DFT results

Within ωB97X-D3(BJ), gaseous ZrCpH3⁻ (doublet, anion of: (cyclopentadienyl)trihydridozirconium) is found to have a shortest Zr-C distance (center to ligand) of 2.414 Å, a longest Zr-C distance (center to ligand) of 2.584 Å, a shortest Zr-H distance (center to ligand) of 1.926 Å, a longest Zr-H distance (center to ligand) of 1.980 Å, a smallest Cp-Zr-H angle of 105 degrees and a largest Cp-Zr-H angle of 136 degrees.